Calculated properties

Crystal, System, Method, Remark, Initial-state O 1s core-level shift (CLS) from the mean O binding energy in the defect-free film [eV], "O 1s BE shift (initial state only, same atom, defective minus pristine) [eV]"
a-GaZnO (Ga:Zn = 1:2), "O atom (bonded to 1 Ga and 2 Zn; 2.99 Å from the defect) at interstitial H (charge -1; as H on metal; nearest metals Ga at 1.6 Å, Ga at 2.4 Å, Zn at 3.0 Å, Zn at 3.2 Å and Zn at 3.3 Å)", DFT (r2SCAN), "not checked against measurements; a learned potential made the glass; usually not the lowest form at this charge; includes a lasting rearrangement of the glass; without the cell's charged background, about 0.2 eV higher per unit of positive charge; with the core hole its sign may differ", -0.27, 0.10
"amorphous multicomponent oxide with In, Ga and Zn cations in a mole ratio of 1:4:1", "O atom (bonded to 1 In, 1 Ga and 1 Zn; 2.44 Å from the defect) at interstitial H (charge -1; as H on metal; nearest metals Zn at 1.7 Å, In at 1.8 Å, Ga at 2.8 Å, Ga at 2.9 Å and Ga at 3.4 Å)", DFT (r2SCAN), "not checked against measurements; a learned potential made the glass; usually not the lowest form at this charge; without the cell's charged background, about 0.2 eV higher per unit of positive charge; with the core hole its sign may differ", -0.67, -0.14
low-density amorphous InGaZnO4 (4.75 g/cm³), "O atom (bonded to 1 In, 1 Ga and 1 Zn; 3.79 Å from the defect) at an O vacancy with one H 4.1 Å away (charge +1; as H on metal; the missing O was bonded to 2 Ga and 1 Zn; the metals nearest to the vacant site are Zn at 2.0 Å, Ga at 2.5 Å, Ga at 3.3 Å, In at 3.6 Å and In at 3.7 Å)", DFT (r2SCAN), "not checked against measurements; a learned potential made the glass; includes a lasting rearrangement of the glass; without the cell's charged background, about 0.2 eV higher per unit of positive charge; with the core hole its sign may differ", -0.40, -0.31
amorphous In2O3, "O atom (bonded to 4 In; 3.42 Å from the defect) at interstitial H (charge -1; as a hydroxyl; nearest metals In at 2.3 Å, In at 2.6 Å, In at 2.7 Å, In at 2.9 Å and In at 3.0 Å)", DFT (r2SCAN), "not checked against measurements; a learned potential made the glass; metals trap two of the electrons, and in HSE06 such forms are almost never as stable as charge +1; includes a lasting rearrangement of the glass; without the cell's charged background, about 0.2 eV higher per unit of positive charge; with the core hole its sign may differ", 0.25, -0.03
a-InZnO (In:Zn = 2:1), "O atom (bonded to 1 In and 3 Zn; to 2 In and 3 Zn without the defect; 3.33 Å from the defect) at an O vacancy holding two H (charge 0; as two H on metals; the missing O was bonded to 2 In and 2 Zn; nearest metals Zn at 2.1 Å, In at 2.3 Å, In at 2.5 Å, In at 3.0 Å and Zn at 3.3 Å)", DFT (r2SCAN), not checked against measurements; a learned potential made the glass; includes a lasting rearrangement of the glass; with the core hole its sign may differ, -0.10, 0.01
"amorphous multicomponent oxide with In, Ga and Zn cations in a mole ratio of 3:1:1", "O atom (bonded to 3 In and 1 Zn; 3.50 Å from the defect) at an O vacancy with one H 2.8 Å away (charge -1; as H on metal; the missing O was bonded to 3 In; the metals nearest to the vacant site are In at 1.6 Å, In at 1.8 Å, In at 2.3 Å, In at 3.2 Å and Ga at 3.6 Å)", DFT (r2SCAN), "not checked against measurements; a learned potential made the glass; it may ionize in a larger cell; metals trap two of the electrons, and in HSE06 such forms are almost never as stable as charge +1; without the cell's charged background, about 0.2 eV higher per unit of positive charge; with the core hole its sign may differ", 0.33, -0.14
a-InGaO (In:Ga = 2:1), "O atom (bonded to 2 In and 1 Ga; 2.48 Å from the defect) at interstitial H (charge -1; as a hydroxyl; nearest metals In at 2.4 Å, In at 2.5 Å, In at 2.5 Å, In at 2.9 Å and Ga at 3.2 Å)", DFT (r2SCAN), "not checked against measurements; a learned potential made the glass; it may ionize in a larger cell; metals trap two of the electrons, and in HSE06 such forms are almost never as stable as charge +1; includes a lasting rearrangement of the glass; without the cell's charged background, about 0.2 eV higher per unit of positive charge; with the core hole its sign may differ", -0.14, 0.27
amorphous In-Ga oxide (In:Ga = 1:5), "O atom (bonded to 1 In and 2 Ga; 2.68 Å from the defect) at interstitial H (charge -1; as H on metal; nearest metals Ga at 1.5 Å, In at 2.3 Å, Ga at 2.3 Å, Ga at 3.5 Å and Ga at 3.5 Å)", DFT (r2SCAN), "not checked against measurements; a learned potential made the glass; usually not the lowest form at this charge; includes a lasting rearrangement of the glass; without the cell's charged background, about 0.2 eV higher per unit of positive charge; with the core hole its sign may differ", -0.10, -0.05
a-InZnO (In:Zn = 1:2), "O atom (bonded to 2 In and 2 Zn; 3.95 Å from the defect) at an O vacancy (charge +2; the missing O was bonded to 1 In and 3 Zn; nearest metals Zn at 1.6 Å, Zn at 2.2 Å, Zn at 2.2 Å, In at 3.2 Å and In at 3.3 Å)", DFT (r2SCAN), "not checked against measurements; a learned potential made the glass; includes a lasting rearrangement of the glass; without the cell's charged background, about 0.2 eV higher per unit of positive charge; with the core hole its sign may differ", 0.10, -0.28
"amorphous multicomponent oxide with In, Ga and Zn cations in a mole ratio of 1:3:6", "O atom (bonded to 1 Ga and 3 Zn; 3.50 Å from the defect) at interstitial H (charge +1; as a hydroxyl; nearest metals Zn at 2.5 Å, Zn at 2.5 Å, Zn at 2.6 Å, Ga at 3.1 Å and In at 3.6 Å)", DFT (r2SCAN), "not checked against measurements; a learned potential made the glass; includes a lasting rearrangement of the glass; without the cell's charged background, about 0.2 eV higher per unit of positive charge; with the core hole its sign may differ", -0.28, 0.23
amorphous In-Ga-Zn oxide (In:Ga:Zn = 2:1:2), "O atom (bonded to 2 In, 1 Ga and 1 Zn; 2.71 Å from the defect) at an O vacancy holding one H (charge -1; as H on metal; the missing O was bonded to 1 Ga and 3 Zn; nearest metals Zn at 1.7 Å, Ga at 2.1 Å, Zn at 2.5 Å, Zn at 2.8 Å and In at 2.8 Å)", DFT (r2SCAN), "not checked against measurements; a learned potential made the glass; it may ionize in a larger cell; metals trap two of the electrons, and in HSE06 such forms are almost never as stable as charge +1; without the cell's charged background, about 0.2 eV higher per unit of positive charge; with the core hole its sign may differ", -0.61, 0.02
amorphous Ga-Zn oxide (Ga:Zn = 1:5), "O atom (bonded to 1 Ga and 2 Zn; 3.60 Å from the defect) at interstitial H (charge -1; as H on metal; nearest metals Zn at 1.6 Å, Ga at 1.7 Å, Ga at 3.1 Å, Zn at 3.2 Å and Zn at 3.4 Å)", DFT (r2SCAN), "not checked against measurements; a learned potential made the glass; usually not the lowest form at this charge; without the cell's charged background, about 0.2 eV higher per unit of positive charge; with the core hole its sign may differ", -0.33, -0.14
"amorphous multicomponent oxide with In, Ga and Zn cations in a mole ratio of 3:1:2", "O atom (bonded to 2 In and 2 Ga; 3.86 Å from the defect) at an O vacancy (charge +2; the missing O was bonded to 4 In; nearest metals In at 2.3 Å, In at 2.4 Å, In at 2.5 Å, In at 2.6 Å and Ga at 3.5 Å)", DFT (r2SCAN), "not checked against measurements; a learned potential made the glass; without the cell's charged background, about 0.2 eV higher per unit of positive charge; with the core hole its sign may differ", 0.59, 0.10
amorphous Ga-Zn oxide (Ga:Zn = 5:1), "O atom (bonded to 2 Ga and 1 Zn; 3.15 Å from the defect) at an O vacancy holding one H (charge +1; as H on metal; the missing O was bonded to 3 Ga; nearest metals Ga at 1.7 Å, Ga at 2.3 Å, Ga at 2.5 Å, Ga at 2.9 Å and Ga at 3.3 Å)", DFT (r2SCAN), "not checked against measurements; a learned potential made the glass; without the cell's charged background, about 0.2 eV higher per unit of positive charge; with the core hole its sign may differ", -0.60, -0.05
amorphous Ga2O3, "O atom (bonded to 4 Ga; 3.75 Å from the defect) at an O vacancy holding two H (charge +2; as one H on metal and a hydroxyl; the missing O was bonded to 3 Ga; nearest metals Ga at 1.7 Å, Ga at 2.1 Å, Ga at 2.9 Å, Ga at 3.3 Å and Ga at 3.4 Å)", DFT (r2SCAN), "not checked against measurements; a learned potential made the glass; without the cell's charged background, about 0.2 eV higher per unit of positive charge; with the core hole its sign may differ", 0.10, 0.31
a-InGaO (In:Ga = 1:2), "O atom (bonded to 1 In and 2 Ga; 3.19 Å from the defect) at an O vacancy (charge +2; the missing O was bonded to 1 In and 2 Ga; nearest metals Ga at 2.0 Å, Ga at 2.3 Å, In at 2.5 Å, Ga at 2.9 Å and Ga at 3.1 Å)", DFT (r2SCAN), "not checked against measurements; a learned potential made the glass; without the cell's charged background, about 0.2 eV higher per unit of positive charge; with the core hole its sign may differ", 0.69, 0.60
amorphous Ga-Zn oxide (Ga:Zn = 2:1), "O atom (bonded to 2 Ga and 1 Zn; 3.45 Å from the defect) at interstitial H (charge -1; as a hydroxyl; nearest metals Ga at 2.5 Å, Zn at 2.5 Å, Zn at 2.5 Å, Zn at 2.6 Å and Ga at 2.7 Å)", DFT (r2SCAN), "not checked against measurements; a learned potential made the glass; metals trap two of the electrons; includes a lasting rearrangement of the glass; without the cell's charged background, about 0.2 eV higher per unit of positive charge; with the core hole its sign may differ", -0.03, 0.18
a-InZnO (In:Zn = 1:5), "O atom (bonded to 1 In and 3 Zn; 2.87 Å from the defect) at two interstitial H from a split H2 (charge 0; as one H on metal and a hydroxyl; the metals nearest to either H are Zn at 1.7 Å, Zn at 1.7 Å, Zn at 2.3 Å, Zn at 2.4 Å and Zn at 2.6 Å)", DFT (r2SCAN), not checked against measurements; a learned potential made the glass; with the core hole its sign may differ, 0.74, 0.28
amorphous In-Ga-Zn oxide (In:Ga:Zn = 1:1:4), "O atom (bonded to 1 In, 1 Ga and 1 Zn; 3.00 Å from the defect) at an O vacancy (charge +2; the missing O was bonded to 1 Ga and 3 Zn; nearest metals Ga at 1.8 Å, Zn at 2.0 Å, Zn at 2.3 Å, Zn at 2.5 Å and Ga at 2.9 Å)", DFT (r2SCAN), "not checked against measurements; a learned potential made the glass; without the cell's charged background, about 0.2 eV higher per unit of positive charge; with the core hole its sign may differ", 0.17, 0.77
amorphous In-Ga-Zn oxide (In:Ga:Zn = 2:3:1), "O atom (bonded to 1 In and 2 Ga; 3.29 Å from the defect) at interstitial H (charge -1; as H on metal; nearest metals Ga at 1.7 Å, In at 2.2 Å, Ga at 2.8 Å, Zn at 2.9 Å and In at 3.0 Å)", DFT (r2SCAN), "not checked against measurements; a learned potential made the glass; usually not the lowest form at this charge; includes a lasting rearrangement of the glass; without the cell's charged background, about 0.2 eV higher per unit of positive charge; with the core hole its sign may differ", -0.43, -0.08
amorphous In-Ga-Zn oxide (In:Ga:Zn = 1:3:2), "O atom (bonded to 1 Ga and 3 Zn; 2.84 Å from the defect) at an O vacancy (charge 0; the missing O was bonded to 2 Ga and 2 Zn; nearest metals Zn at 1.5 Å, Ga at 1.5 Å, Zn at 2.3 Å, Ga at 2.3 Å and Ga at 3.5 Å)", DFT (r2SCAN), not checked against measurements; a learned potential made the glass; with the core hole its sign may differ, -0.39, 0.05
amorphous In-Ga-Zn oxide (In:Ga:Zn = 5:1:3), "O atom (bonded to 3 In and 1 Zn; 2.84 Å from the defect) at an O vacancy holding one H (charge -1; as H on metal; the missing O was bonded to 4 In; nearest metals In at 1.7 Å, In at 1.8 Å, In at 2.2 Å, In at 2.4 Å and Zn at 3.2 Å)", DFT (r2SCAN), "not checked against measurements; a learned potential made the glass; it may ionize in a larger cell; metals trap two of the electrons, and in HSE06 such forms are almost never as stable as charge +1; without the cell's charged background, about 0.2 eV higher per unit of positive charge; with the core hole its sign may differ", 0.13, 0.03
amorphous In-Zn oxide (In:Zn = 1:3), "O atom (bonded to 1 In and 3 Zn; 2.36 Å from the defect) at interstitial H (charge -1; as H on metal; nearest metals Zn at 1.6 Å, Zn at 1.9 Å, In at 2.2 Å, Zn at 3.0 Å and Zn at 3.1 Å)", DFT (r2SCAN), "not checked against measurements; a learned potential made the glass; usually not the lowest form at this charge; without the cell's charged background, about 0.2 eV higher per unit of positive charge; with the core hole its sign may differ", -0.27, -0.19
amorphous In-Ga-Zn oxide (In:Ga:Zn = 5:1:6), "O atom (bonded to 1 In and 3 Zn; 2.61 Å from the defect) at an O vacancy holding two H (charge 0; as two H on metals; the missing O was bonded to 1 In and 2 Zn; nearest metals Zn at 1.9 Å, In at 2.1 Å, Zn at 2.1 Å, Zn at 2.8 Å and Zn at 3.0 Å)", DFT (r2SCAN), not checked against measurements; a learned potential made the glass; includes a lasting rearrangement of the glass; with the core hole its sign may differ, 0.12, 0.00
"amorphous multicomponent oxide with In, Ga and Zn cations in a mole ratio of 2:1:3", "O atom (bonded to 3 In and 1 Zn; 2.28 Å from the defect) at an O vacancy (charge +2; the missing O was bonded to 2 In and 2 Zn; nearest metals Zn at 1.8 Å, In at 2.6 Å, Zn at 2.6 Å, In at 2.7 Å and In at 3.4 Å)", DFT (r2SCAN), "not checked against measurements; a learned potential made the glass; includes a lasting rearrangement of the glass; without the cell's charged background, about 0.2 eV higher per unit of positive charge; with the core hole its sign may differ", -0.27, -0.08
a-GaZnO (Ga:Zn = 1:1), "O atom (bonded to 1 Ga and 2 Zn; 2.74 Å from the defect) at an O vacancy holding one H (charge +1; as H on metal; the missing O was bonded to 2 Ga and 1 Zn; nearest metals Ga at 1.6 Å, Ga at 2.0 Å, Zn at 2.5 Å, Zn at 3.1 Å and Zn at 3.3 Å)", DFT (r2SCAN), "not checked against measurements; a learned potential made the glass; without the cell's charged background, about 0.2 eV higher per unit of positive charge; with the core hole its sign may differ", -0.18, 0.38
a-InGaO (In:Ga = 1:1), "O atom (bonded to 1 In and 2 Ga; 3.97 Å from the defect) at interstitial H (charge +1; as a hydroxyl; nearest metals Ga at 2.3 Å, Ga at 2.5 Å, In at 2.7 Å, In at 2.8 Å and Ga at 3.3 Å)", DFT (r2SCAN), "not checked against measurements; a learned potential made the glass; includes a lasting rearrangement of the glass; without the cell's charged background, about 0.2 eV higher per unit of positive charge; with the core hole its sign may differ", -0.06, 0.20
"amorphous multicomponent oxide with In, Ga and Zn cations in a mole ratio of 1:2:1", "O atom (bonded to 1 In and 2 Ga; 2.81 Å from the defect) at an O vacancy (charge 0; the missing O was bonded to 2 Ga and 1 Zn; nearest metals Zn at 1.6 Å, Ga at 1.7 Å, Ga at 2.3 Å, Ga at 2.8 Å and Zn at 3.7 Å)", DFT (r2SCAN), not checked against measurements; a learned potential made the glass; with the core hole its sign may differ, -0.07, -0.20
amorphous In-Ga-Zn oxide (In:Ga:Zn = 4:1:1), "O atom (bonded to 1 In, 1 Ga and 1 Zn; 3.87 Å from the defect) at interstitial H (charge -1; as a hydroxyl; nearest metals In at 2.4 Å, Ga at 2.5 Å, In at 2.5 Å, In at 2.6 Å and Zn at 2.7 Å)", DFT (r2SCAN), "not checked against measurements; a learned potential made the glass; it may ionize in a larger cell; metals trap two of the electrons, and in HSE06 such forms are almost never as stable as charge +1; includes a lasting rearrangement of the glass; without the cell's charged background, about 0.2 eV higher per unit of positive charge; with the core hole its sign may differ", -0.11, -0.03
"amorphous multicomponent oxide with In, Ga and Zn cations in a mole ratio of 3:2:1", "O atom (bonded to 2 In and 1 Ga; 2.74 Å from the defect) at interstitial H (charge -1; as a hydroxyl; nearest metals Ga at 2.4 Å, Ga at 2.5 Å, In at 2.6 Å, In at 2.9 Å and Ga at 3.3 Å)", DFT (r2SCAN), "not checked against measurements; a learned potential made the glass; metals trap two of the electrons, and in HSE06 such forms are almost never as stable as charge +1; without the cell's charged background, about 0.2 eV higher per unit of positive charge; with the core hole its sign may differ", -0.17, 0.63